Simulation summary

We ran GAM on CuMn2Se4 (Fd-3m) and found that its density of states within about 0.4 eV of the Fermi level is 0.416 states/eV per atom, its spin polarisation near the Fermi level is 81.55 % and its largest spin moment on one atom is 3.879 μB. When a neutral tellurium-on-scandium antisite (Te_{Sc}) (site 2 of 2) in Sc6As5Te (C2/m, monoclinic) (36-atom supercell) is calculated with DFT-PBEsol, the density of states within about 0.4 eV of the Fermi level is 0.282 states/eV per atom. We ran DFT-PBEsol on Zn substituting for Au in L12 AuCu3 (Pm-3m) (1 in 8) and found that its density of states within about 0.4 eV of the Fermi level is 0.308 states/eV per atom. We ran HSEsol on a neutral oxygen vacancy (V_{O}) (3-fold site) in BiRh2MgO6 (R3, rhombohedral) (40-atom supercell) (remark: doubtful: the average over energy may be far from the value at the Fermi level itself, and can even change the other way) and found that its density of states within about 0.4 eV of the Fermi level is 0.207 states/eV per atom. We ran DFT-r2SCAN on aluminum substituting for indium (Al_{In}) in alpha′-InAg3 (1 of 8 replaced) (remark: doubtful) and found that its density of states within about 0.4 eV of the Fermi level is 0.307 states/eV per atom. When Si substituting for Ga in Hf2GaC (R3m) (1 in 7) is calculated with optB88-vdW, the density of states within about 0.4 eV of the Fermi level is 0.337 states/eV per atom. We ran DFT-HSE06 on a neutral Ar interstitial in Sr2PdCu4Sb3 (P-4m2) (30-atom cell) and found that its density of states within about 0.4 eV of the Fermi level is 0.193 states/eV per atom. We ran SCAN on a neutral selenium vacancy (V_{Se}) in AlHf4C2Se (P-6m2, hexagonal) (32-atom supercell) and found that its density of states within about 0.4 eV of the Fermi level is 0.272 states/eV per atom. We ran MVS on Ti2ZrHfN4 (R-3m, rhombohedral) and found that its density of states within about 0.4 eV of the Fermi level is 0.380 states/eV per atom. We ran vdW-DF-C09 on a neutral phosphorus-on-nickel antisite (P_{Ni}) in NiIr3La2P4 (P-4m2, tetragonal) (40-atom supercell) and found that its density of states within about 0.4 eV of the Fermi level is 0.420 states/eV per atom. We ran DFT-HSE06 on zinc substituting for gallium (Zn_{Ga}) in AlGaAs2 (P-3m1, trigonal) (1 of 9 replaced) (remark: doubtful) and found that its density of states within about 0.4 eV of the Fermi level is 0.294 states/eV per atom. We ran MVS on a neutral titanium vacancy (V_{Ti}) in Ti2SiN (P63/mmc, hexagonal) (32-atom supercell) and found that its density of states within about 0.4 eV of the Fermi level is 0.406 states/eV per atom. When iron substituting for iridium (Fe_{Ir}) (site 2 of 2) in Ir3MoZr4 (I4/mmm, tetragonal) (1 of 12 replaced) is calculated with DFT-r2SCAN, the density of states within about 0.4 eV of the Fermi level is 0.426 states/eV per atom, the spin polarisation near the Fermi level is 7.37 %, the net spin moment of the cell is 0.923 μB and the largest spin moment on one atom is 1.853 μB. We ran r2SCAN+D3(BJ) on tin substituting for tantalum (Sn_{Ta}) in 2H-tantalum disulfide (P63/mmc, hexagonal) (1 of 8 replaced) (remark: doubtful: the cells may differ in a second way, such as a distortion that only some of them made, so their differences needn't come from the stated change) and found that its density of states within about 0.4 eV of the Fermi level is 0.457 states/eV per atom. We ran DFT-PBEsol on germanium substituting for palladium (Ge_{Pd}) (site 1 of 2) in D022 Pd3Nb (doped with 16.7% germanium) and found that its density of states within about 0.4 eV of the Fermi level is 0.614 states/eV per atom. When T′-phase lanthanum cuprate is calculated with vdW-DF3-opt2, the density of states within about 0.4 eV of the Fermi level is 0.255 states/eV per atom. We ran DFT-r2SCAN on a neutral hydrogen interstitial (H_{i}) in Al2AsSb (R-3m, rhombohedral) (28-atom supercell) and found that its density of states within about 0.4 eV of the Fermi level is 0.310 states/eV per atom. When a neutral gallium vacancy (V_{Ga}) in Ga3PdPt2Mg3 (P31m, trigonal) (27-atom supercell) is calculated with r2SCAN+D3(BJ)-ATM, the density of states within about 0.4 eV of the Fermi level is 0.318 states/eV per atom. When MoW2Al3O12 (C2/m) is calculated with rMS-RPBEl (remark: doubtful: the cells may differ in a second way, such as a distortion that only some of them made, so their differences needn't come from the stated change), the density of states within about 0.4 eV of the Fermi level is 0.173 states/eV per atom. When Sn3Au3K (Pmmn, orthorhombic) is calculated with DFT (LDA), the density of states within about 0.4 eV of the Fermi level is 0.337 states/eV per atom. When AuIrV5Nb (Pmm2, orthorhombic) is calculated with SOGGA, the density of states within about 0.4 eV of the Fermi level is 1.070 states/eV per atom and the energy of mixing from V6IrAu and Nb6IrAu in the Pm-3 structure is 32.09 meV/atom. When a neutral Al-on-Ni antisite in Ru2CoNi2Al5 (P4/mmm) (40-atom cell) is calculated with DFT-r2SCAN, the density of states within about 0.4 eV of the Fermi level is 0.407 states/eV per atom, the spin polarisation near the Fermi level is 8.83 % and the largest spin moment on one atom is 0.817 μB. We ran DFT-HSE06 on cadmium substituting for gold (Cd_{Au}) in AuRhNb6 (Pm-3, cubic) (1 of 4 replaced) and found that its density of states within about 0.4 eV of the Fermi level is 0.737 states/eV per atom. We ran DFT-HSE06 on IrWO5 (Amm2) and found that its density of states within about 0.4 eV of the Fermi level is 0.196 states/eV per atom. When hafnium substituting for calcium (Hf_{Ca}) (3-fold site) in Au2Ca5 (P-1, triclinic) (1 of 20 replaced) is calculated with DFT-r2SCAN, the density of states within about 0.4 eV of the Fermi level is 0.823 states/eV per atom. When a neutral niobium vacancy (V_{Nb}) in NbTa2Hf2C5 (I4/mmm, tetragonal) (50-atom supercell) is calculated with r2SCAN+SOC, the density of states within about 0.4 eV of the Fermi level is 0.218 states/eV per atom. When bcc niobium is calculated with DFT-HSE06, the density of states within about 0.4 eV of the Fermi level is 1.160 states/eV per atom. We ran AM05 on palladium substituting for nickel (Pd_{Ni}) in Ni2UP2 (I4/mmm, tetragonal) (1 of 10 replaced) and found that its density of states within about 0.4 eV of the Fermi level is 1.358 states/eV per atom, its spin polarisation near the Fermi level is 38.99 %, its net spin moment of the cell is 7.48 μB and its largest spin moment on one atom is 1.402 μB. We ran DFT-HSE06 on a neutral aluminum-on-zirconium antisite (Al_{Zr}) in Al2GaZr (I4/mmm, tetragonal) (36-atom supercell) and found that its density of states within about 0.4 eV of the Fermi level is 0.248 states/eV per atom. We ran HISS on Ni4IrNb (F-43m, cubic) and found that its density of states within about 0.4 eV of the Fermi level is 0.623 states/eV per atom. When Ge substituting for In in Au2Zn2In (I4/mmm) (1 in 5) is calculated with r2SCAN+SOC, the density of states within about 0.4 eV of the Fermi level is 0.293 states/eV per atom. We ran DFT-PBEsol on Sn substituting for Al (5-fold site) in BaAuAl6 (P4/mmm) (1 in 24) and found that its density of states within about 0.4 eV of the Fermi level is 0.263 states/eV per atom.